First-principles data

monoclinic Sr4AsPBr2 in #10; r2SCAN+rVV10; rms atomic displacement of strontium per Cartesian direction at 0 K 0.044 Å; rms atomic displacement of arsenic per Cartesian direction at 0 K 0.044 Å; rms atomic displacement of phosphorus per Cartesian direction at 0 K 0.054 Å; rms atomic displacement of bromine per Cartesian direction at 0 K 0.053 Å
Cs3NaMo2O8 in P-3m1; r2SCAN; rms atomic displacement of cesium per Cartesian direction at 0 K 0.049 Å; rms atomic displacement of sodium per Cartesian direction at 0 K 0.076 Å; rms atomic displacement of molybdenum per Cartesian direction at 0 K 0.043 Å; rms atomic displacement of oxygen per Cartesian direction at 0 K 0.078 Å